Task: estimate the MACE-MPA-0 (machine-learned potential) result for Li6O2ClI (space group P4/mmm).
Answer: volume 13 Å³/atom

Task: estimate the DFT-PBEsol result for PdAuAg₂ (space group Pmm2, No. 25) (-2% biaxial strain in the (001) plane).
Answer: lattice constant a 2.775 Å, lattice constant b 4.587 Å, lattice constant c 4.968 Å, density 13.63 g/cm³, mean distance to the nearest neighbour 2.775 Å and shortest distance from Au to its first shell of neighbours 2.775 Å

Q: What does DFT-PBE give for BaTiSe₃ (barium titanium selenide) (space group Amm2, No. 38) (remark: doubtful)?
A: The density of states within about 0.2 eV of the Fermi level is 0.086 states/eV per atom.

Task: estimate the DFT-PBEsol result for Nb2AsP (space group Pc).
Answer: shortest distance from P to its first shell of neighbours 2.536 Å and longest distance from P to its first shell of neighbours 2.584 Å